Relaxed structures from a DFT study of Cu on In's site at the In core of the Lomer edge dislocation in InP (F-43m)

They can include metastable forms and reference structures, such as a clean host or a free molecule. Learned potentials proposed many of the starting structures, and made any amorphous part.

The defect in the dipole's cell (CuIn279P280, charge -1, net moment 1 μB), relaxed in r2SCAN:
560
Lattice="20.6708 -20.9767 -2.0937 20.6722 20.9767 2.0832 0 0 16.707" pbc="T T T"
In 9.62 -1.127 -0.057
In 20.691 -18.769 -0.007
P 22.845 -17.267 -0.006
P 18.72 -17.209 -0.004
In 21.262 -12.778 -0.007
In 25.41 -12.845 -0.026
In 17.206 -12.639 -0.003
In 13.133 -12.438 -0.002
P 27.568 -11.386 -0.015
P 23.361 -11.287 -0.013
P 19.285 -11.2 -0.005
P 11.025 -11.084 -0.002
P 15.232 -11.087 -0.003
In 8.946 -6.897 -0.004
In 13.091 -6.893 -0.004
In 17.183 -6.816 -0.006
In 25.363 -6.755 -0.008
In 21.204 -6.745 -0.006
In 29.584 -6.676 -0.009
In 33.8 -6.671 -0.008
P 11.016 -5.515 -0.007
P 6.93 -5.414 -0.003
P 15.108 -5.411 -0.008
P 19.133 -5.226 -0.006
P 23.246 -5.236 -0.006
P 27.42 -5.191 -0.007
P 35.962 -5.187 -0.007
P 31.69 -5.076 -0.007
In 12.376 -1.149 -0.023
In 5.69 -0.854 0.035
In 1.534 -0.78 0.004
In 16.323 -0.825 -0.003
In 20.492 -0.77 -0.003
In 24.698 -0.742 -0.005
In 28.972 -0.654 -0.006
In 34.41 -0.654 -0.008
In 38.679 -0.743 -0.008
P 9.057 -2.515 2.05
In 8.479 1.97 2.044
P 20.219 -20.213 2.084
In 23.118 -15.794 2.081
In 18.997 -15.741 2.084
P 21.107 -14.252 2.083
P 25.279 -14.33 2.08
P 17.115 -14.074 2.087
In 23.37 -9.779 2.076
In 27.554 -9.833 2.075
In 11.024 -9.675 2.085
In 15.215 -9.678 2.085
In 19.294 -9.75 2.083
P 8.925 -8.307 2.085
P 13.121 -8.304 2.084
P 25.46 -8.278 2.079
P 17.272 -8.243 2.082
P 21.323 -8.229 2.081
P 29.622 -8.23 2.08
In 11.006 -4.075 2.06
In 7.068 -3.987 2.083
In 14.966 -3.983 2.076
In 18.9 -3.762 2.084
In 23.023 -3.749 2.084
In 27.266 -3.677 2.082
In 36.114 -3.674 2.081
In 31.69 -3.525 2.081
P 12.961 -2.533 2.06
P 5.221 -2.296 2.107
P 16.798 -2.271 2.081
P 20.893 -2.227 2.085
P 25.055 -2.216 2.084
P 38.323 -2.214 2.081
P 29.366 -2.124 2.082
P 34.014 -2.123 2.081
In 13.543 2.002 2.07
In 4.19 2.161 2.079
In 17.844 2.182 2.081
In 22.023 2.211 2.083
In 26.11 2.25 2.083
In 37.278 2.25 2.079
In 29.919 2.76 2.082
In 33.47 2.759 2.081
P 11.034 3.189 2.064
P 6.44 3.584 2.09
P 15.6 3.607 2.082
P 19.871 3.716 2.084
P 23.997 3.767 2.084
P 27.814 4.075 2.082
P 35.575 4.076 2.081
P 31.695 4.474 2.081
In 8.955 7.949 2.056
In 13.127 8.005 2.088
In 17.336 8.176 2.089
In 21.467 8.208 2.085
In 25.517 8.338 2.083
In 29.59 8.538 2.082
P 11.025 9.576 2.083
P 15.179 9.633 2.092
P 19.382 9.719 2.088
P 23.443 9.783 2.084
P 27.491 9.889 2.083
In 17.355 14.234 2.087
In 21.511 14.237 2.084
In 25.529 14.161 2.084
P 19.469 15.747 2.086
P 23.579 15.75 2.083
In 20.696 -18.767 4.172
P 22.852 -17.266 4.172
P 18.723 -17.21 4.173
In 21.257 -12.776 4.172
In 25.396 -12.823 4.171
In 17.202 -12.636 4.174
In 13.131 -12.437 4.174
P 27.559 -11.374 4.17
P 23.349 -11.275 4.171
P 19.28 -11.197 4.173
P 11.024 -11.08 4.175
P 15.228 -11.082 4.176
In 8.957 -6.895 4.171
In 13.085 -6.884 4.166
In 17.183 -6.816 4.169
In 25.363 -6.758 4.171
In 21.207 -6.75 4.171
In 29.582 -6.677 4.17
In 33.799 -6.671 4.169
P 11.016 -5.495 4.155
P 6.937 -5.416 4.169
P 15.109 -5.41 4.164
P 19.135 -5.229 4.171
P 23.247 -5.238 4.172
P 27.419 -5.192 4.17
P 35.962 -5.186 4.169
P 31.689 -5.076 4.17
In 9.65 -1.216 4.171
In 12.391 -1.21 4.172
In 1.56 -0.771 4.177
In 5.72 -0.846 4.177
In 16.325 -0.841 4.172
In 20.484 -0.769 4.172
In 24.692 -0.741 4.171
In 28.97 -0.653 4.17
In 34.415 -0.653 4.169
In 38.693 -0.74 4.168
P 7.928 0.618 4.172
P 14.12 0.621 4.169
P 3.74 0.729 4.178
P 18.303 0.737 4.171
P 22.495 0.764 4.172
P 26.706 0.826 4.172
P 36.68 0.827 4.168
P 30.577 1.375 4.17
P 32.81 1.376 4.169
In 11.031 4.769 4.153
In 6.654 5.082 4.17
In 15.399 5.095 4.169
In 19.601 5.192 4.172
In 23.721 5.236 4.172
In 27.702 5.512 4.171
In 35.69 5.512 4.169
In 31.696 5.831 4.17
P 8.925 6.414 4.17
P 13.131 6.429 4.171
P 17.444 6.661 4.173
P 21.614 6.729 4.173
P 25.605 6.902 4.172
P 29.593 7.143 4.171
P 33.799 7.144 4.17
In 11.022 11.138 4.17
In 15.174 11.173 4.179
In 19.357 11.218 4.176
In 23.426 11.231 4.172
In 27.504 11.296 4.171
P 17.266 12.718 4.177
P 25.449 12.733 4.17
P 13.09 12.752 4.175
P 21.403 12.759 4.173
In 19.686 17.232 4.175
In 23.796 17.202 4.18
P 21.812 18.746 4.177
P 20.219 -20.213 6.261
In 23.118 -15.794 6.262
In 18.998 -15.742 6.261
P 21.107 -14.252 6.26
P 25.279 -14.33 6.261
P 17.115 -14.074 6.261
In 23.369 -9.779 6.265
In 27.553 -9.833 6.266
In 11.026 -9.671 6.263
In 15.208 -9.669 6.262
In 19.29 -9.747 6.261
P 8.93 -8.3 6.264
P 13.115 -8.288 6.262
P 25.46 -8.278 6.262
P 17.268 -8.238 6.261
P 21.321 -8.229 6.262
P 29.622 -8.231 6.26
In 11.022 -4.111 6.263
In 7.063 -4.007 6.264
In 14.981 -4.002 6.262
In 18.903 -3.764 6.26
In 23.022 -3.749 6.259
In 27.266 -3.677 6.259
In 36.119 -3.672 6.257
In 31.691 -3.525 6.258
P 9.07 -2.567 6.263
P 12.973 -2.563 6.263
P 5.248 -2.279 6.265
P 16.799 -2.275 6.261
P 20.892 -2.225 6.26
P 25.054 -2.215 6.259
P 38.331 -2.212 6.256
P 29.366 -2.124 6.258
P 34.017 -2.123 6.257
In 8.507 1.999 6.264
In 13.546 2.003 6.262
In 4.206 2.174 6.265
In 17.84 2.18 6.261
In 22.019 2.212 6.26
In 26.108 2.25 6.259
In 37.28 2.251 6.256
In 29.919 2.759 6.258
In 33.47 2.759 6.258
P 11.029 3.197 6.263
P 6.454 3.598 6.264
P 15.596 3.608 6.262
P 19.865 3.716 6.261
P 23.993 3.767 6.26
P 27.813 4.074 6.259
P 35.575 4.075 6.257
P 31.695 4.474 6.258
In 8.949 7.974 6.263
In 13.105 7.985 6.262
In 17.324 8.167 6.261
In 21.462 8.206 6.261
In 25.516 8.339 6.26
In 29.59 8.54 6.259
P 11.023 9.582 6.263
P 15.163 9.617 6.262
P 19.373 9.711 6.26
P 23.44 9.781 6.26
P 27.491 9.89 6.26
In 17.357 14.238 6.263
In 21.511 14.234 6.263
In 25.534 14.159 6.256
P 19.472 15.748 6.263
P 23.581 15.743 6.267
P 22.845 -17.267 8.349
P 18.72 -17.209 8.349
In 17.204 -12.636 8.349
P 19.283 -11.198 8.349
P 15.23 -11.082 8.347
In 25.363 -6.755 8.349
In 21.204 -6.747 8.35
In 29.584 -6.676 8.348
In 33.801 -6.672 8.345
P 23.246 -5.236 8.348
P 27.42 -5.191 8.347
P 35.964 -5.187 8.344
P 31.691 -5.076 8.346
In 20.483 -0.769 8.349
In 24.692 -0.741 8.348
In 28.97 -0.653 8.347
In 34.415 -0.653 8.345
In 38.693 -0.74 8.345
P 18.303 0.737 8.35
P 22.495 0.764 8.348
P 26.706 0.826 8.347
P 36.68 0.827 8.344
P 30.577 1.375 8.346
P 32.811 1.376 8.346
In 19.601 5.192 8.35
In 23.721 5.236 8.348
In 27.702 5.512 8.347
In 35.689 5.512 8.345
In 31.696 5.83 8.346
P 17.445 6.661 8.349
P 21.614 6.729 8.348
P 25.605 6.902 8.347
P 29.594 7.143 8.347
P 33.799 7.144 8.345
In 15.173 11.172 8.346
In 19.356 11.214 8.347
In 23.431 11.232 8.347
In 27.509 11.3 8.347
P 17.266 12.717 8.347
P 25.453 12.737 8.347
P 21.402 12.753 8.347
In 19.695 17.235 8.35
In 23.815 17.215 8.349
P 21.825 18.753 8.349
In 20.691 -18.769 8.351
In 21.261 -12.777 8.35
In 25.409 -12.845 8.367
In 13.132 -12.436 8.35
P 27.567 -11.386 8.355
P 23.361 -11.287 8.354
P 11.026 -11.08 8.351
In 8.957 -6.895 8.357
In 13.084 -6.885 8.359
In 17.182 -6.817 8.354
P 11.016 -5.495 8.372
P 6.937 -5.417 8.359
P 15.108 -5.41 8.359
P 19.133 -5.228 8.35
In 9.649 -1.215 8.354
In 12.391 -1.21 8.354
In 1.56 -0.772 8.354
In 5.72 -0.846 8.353
In 16.325 -0.841 8.351
P 7.928 0.618 8.357
P 14.12 0.622 8.355
P 3.74 0.729 8.352
In 11.031 4.769 8.373
In 6.654 5.082 8.357
In 15.399 5.095 8.354
P 8.925 6.414 8.357
P 13.131 6.429 8.354
In 11.021 11.138 8.356
P 13.09 12.752 8.351
P 20.197 -20.218 10.434
In 23.124 -15.799 10.441
In 18.999 -15.742 10.438
P 21.112 -14.255 10.436
P 17.117 -14.074 10.437
In 23.37 -9.777 10.438
In 27.555 -9.831 10.44
In 11.024 -9.676 10.442
In 15.216 -9.679 10.439
In 19.295 -9.75 10.439
P 8.925 -8.307 10.443
P 13.122 -8.304 10.441
P 25.461 -8.276 10.437
P 17.272 -8.243 10.441
P 21.322 -8.228 10.438
P 29.626 -8.231 10.436
In 7.068 -3.988 10.446
In 14.966 -3.983 10.447
In 18.899 -3.761 10.438
In 23.022 -3.748 10.436
In 27.267 -3.676 10.435
In 36.115 -3.674 10.432
In 31.691 -3.525 10.434
P 5.22 -2.297 10.423
P 16.797 -2.27 10.442
P 20.892 -2.226 10.436
P 25.055 -2.215 10.435
P 38.323 -2.215 10.431
P 29.366 -2.124 10.434
P 34.015 -2.123 10.433
In 17.844 2.182 10.44
In 22.023 2.211 10.437
In 26.111 2.25 10.436
In 37.277 2.25 10.433
In 29.919 2.759 10.434
In 33.47 2.759 10.435
P 6.439 3.585 10.437
P 15.6 3.607 10.442
P 19.871 3.716 10.437
P 23.997 3.767 10.436
P 27.814 4.075 10.435
P 35.574 4.075 10.433
P 31.695 4.474 10.434
In 13.127 8.004 10.437
In 17.336 8.175 10.434
In 21.468 8.208 10.435
In 25.519 8.34 10.435
In 29.592 8.54 10.434
P 11.024 9.576 10.443
P 15.179 9.632 10.432
P 19.383 9.717 10.435
P 23.445 9.783 10.435
P 27.493 9.891 10.434
In 17.356 14.234 10.436
In 21.51 14.232 10.434
In 25.534 14.158 10.439
P 19.471 15.746 10.435
P 23.581 15.742 10.43
P 25.31 -14.371 10.451
In 11.006 -4.076 10.466
P 9.057 -2.515 10.476
P 12.961 -2.533 10.466
In 8.477 1.97 10.485
In 13.542 2.003 10.454
In 4.19 2.162 10.451
P 11.033 3.188 10.462
In 8.955 7.949 10.471
In 20.665 -18.776 12.525
P 22.804 -17.269 12.525
P 18.705 -17.208 12.525
In 21.263 -12.779 12.525
In 25.407 -12.841 12.524
In 17.207 -12.639 12.527
In 13.133 -12.439 12.528
P 27.568 -11.385 12.524
P 23.359 -11.285 12.525
P 19.285 -11.2 12.527
P 11.026 -11.084 12.529
P 15.232 -11.087 12.527
In 8.946 -6.897 12.532
In 13.091 -6.893 12.529
In 17.183 -6.816 12.528
In 25.363 -6.754 12.524
In 21.204 -6.745 12.526
In 29.584 -6.676 12.523
In 33.802 -6.671 12.522
P 11.016 -5.515 12.533
P 6.931 -5.414 12.531
P 15.108 -5.411 12.531
P 19.133 -5.226 12.527
P 23.246 -5.235 12.525
P 27.421 -5.19 12.523
P 35.963 -5.187 12.521
P 31.691 -5.076 12.523
In 12.376 -1.149 12.549
In 5.689 -0.854 12.495
In 1.533 -0.781 12.527
In 16.323 -0.825 12.526
In 20.491 -0.77 12.524
In 24.698 -0.742 12.524
In 28.972 -0.654 12.523
In 34.411 -0.655 12.522
In 38.68 -0.744 12.52
P 3.694 0.71 12.525
P 18.319 0.733 12.524
P 22.505 0.762 12.523
P 26.711 0.825 12.523
P 36.67 0.826 12.52
P 30.576 1.376 12.523
P 32.809 1.375 12.522
In 15.433 5.111 12.527
In 19.619 5.194 12.526
In 23.73 5.236 12.525
In 27.707 5.512 12.523
In 35.691 5.512 12.521
In 31.699 5.831 12.522
P 8.954 6.364 12.546
P 13.178 6.46 12.515
P 17.473 6.675 12.521
P 21.628 6.733 12.524
P 25.611 6.904 12.523
P 29.597 7.144 12.522
P 33.801 7.145 12.521
In 11.027 11.136 12.532
In 15.177 11.171 12.526
In 19.359 11.216 12.525
In 23.427 11.23 12.524
In 27.504 11.295 12.524
P 17.268 12.718 12.525
P 25.45 12.733 12.526
P 13.093 12.752 12.527
P 21.404 12.759 12.525
In 19.685 17.23 12.524
In 23.796 17.201 12.517
P 21.811 18.745 12.52
In 9.619 -1.128 12.583
P 14.144 0.646 12.555
P 7.804 0.65 12.589
In 11.129 4.746 12.602
In 6.682 4.994 12.573
P 20.197 -20.218 14.617
In 23.125 -15.799 14.608
In 19 -15.744 14.614
P 25.311 -14.371 14.597
P 21.112 -14.256 14.614
P 17.118 -14.075 14.616
In 23.37 -9.777 14.611
In 27.555 -9.831 14.607
In 11.024 -9.676 14.617
In 15.216 -9.679 14.615
In 19.295 -9.75 14.614
P 8.924 -8.31 14.618
P 13.121 -8.305 14.616
P 25.461 -8.276 14.611
P 17.272 -8.243 14.615
P 21.322 -8.227 14.613
P 29.626 -8.231 14.61
In 11.017 -4.098 14.617
In 7.038 -3.985 14.618
In 14.97 -3.979 14.615
In 18.898 -3.757 14.614
In 23.023 -3.747 14.613
In 27.267 -3.676 14.612
In 36.114 -3.675 14.61
In 31.691 -3.525 14.611
P 9.058 -2.558 14.616
P 12.957 -2.541 14.617
P 5.221 -2.264 14.619
P 16.798 -2.265 14.615
P 20.894 -2.225 14.614
P 25.056 -2.215 14.613
P 38.321 -2.215 14.61
P 29.367 -2.124 14.612
P 34.013 -2.124 14.611
Cu 7.689 1.564 14.618
In 13.616 2.136 14.615
In 4.135 2.153 14.618
In 17.9 2.186 14.614
In 22.048 2.209 14.614
In 26.121 2.248 14.613
In 37.268 2.249 14.609
In 29.921 2.76 14.611
In 33.468 2.759 14.611
P 11.229 3.167 14.617
P 6.418 3.434 14.617
P 15.713 3.637 14.616
P 19.914 3.724 14.614
P 24.014 3.77 14.613
P 27.819 4.077 14.612
P 35.57 4.077 14.61
P 31.695 4.475 14.611
In 8.956 7.946 14.617
In 13.132 7.996 14.616
In 17.339 8.173 14.615
In 21.469 8.207 14.614
In 25.518 8.338 14.612
In 29.591 8.538 14.612
P 11.029 9.572 14.616
P 15.181 9.63 14.616
P 19.384 9.717 14.615
P 23.445 9.783 14.614
P 27.492 9.889 14.613
In 17.356 14.234 14.615
In 21.512 14.237 14.614
In 25.529 14.16 14.612
P 19.47 15.746 14.614
P 23.58 15.75 14.615
P 7.805 0.651 16.647
In 11.129 4.746 16.631
P 14.145 0.646 16.676
P 3.694 0.711 16.712
P 18.32 0.733 16.704
P 22.505 0.762 16.704
P 26.711 0.825 16.703
P 36.67 0.827 16.699
P 30.576 1.376 16.7
P 32.809 1.376 16.7
In 6.683 4.994 16.662
In 15.433 5.111 16.703
In 19.618 5.194 16.703
In 23.73 5.235 16.702
In 27.706 5.512 16.701
In 35.692 5.511 16.699
In 31.699 5.83 16.7
P 8.954 6.364 16.688
P 13.178 6.46 16.717
P 17.473 6.675 16.709
P 21.627 6.733 16.704
P 25.61 6.903 16.702
P 29.596 7.143 16.701
P 33.802 7.143 16.7
In 11.026 11.136 16.701
In 15.176 11.172 16.705
In 19.359 11.216 16.704
In 23.428 11.232 16.702
In 27.501 11.295 16.701
P 17.268 12.718 16.705
P 25.449 12.736 16.701
P 13.093 12.752 16.704
P 21.404 12.759 16.703
In 19.685 17.231 16.703
In 23.809 17.219 16.702
P 21.808 18.745 16.702
